| Compound | Symmetry | Case | Method | Remark | ΔE_sub [eV] |
|---|---|---|---|---|---|
| Hf3ZrRh2 | P4mm, No. 99 | vanadium substitutional on Hf (next to 5 Hf, 4 Rh and 4 Zr), 1 in 12 | GAM | doubtful: it includes the strain energy of another functional's geometry | 0.89 |
| La2Pd4Ga3Al | C222 | Cu substituting for Pd (site 1 of 3), 1 in 12 | r2SCAN meta-GGA | - | 0.99 |
| double perovskite Sr2LuBiO6 | - | Hf substitutional on Lu, 1 in 4 | r2SCAN meta-GGA | doubtful | -0.44 |
| LiSrBi | P4/nmm, No. 129 | Cd substitutional on Li, 1 in 8 | rev-vdW-DF2 | doubtful: it includes the strain energy of another functional's geometry | 1.16 |
| KNa2CrO4 | I-42m, No. 121 | Sr substitutional on K, 1 in 4 | r2SCAN meta-GGA | - | -2.04 |
| Ga4Al3Sb7 | R3, No. 146 | Zn substitutional on Ga (site 2 of 2), 1 in 8 | r2SCAN meta-GGA | - | 0.61 |
| rhombohedral Sb2Te3 | R-3m | Ni substituting for Sb, 1 in 14 | SevenNet-l3i5 (machine-learned potential) | doubtful: it includes the strain energy of another functional's geometry | 0.50 |
| W5Si3 | C2/c | Hf substituting for W (15-fold site), 1 in 20 | PET-OMAD-S (machine-learned potential) | - | -0.95 |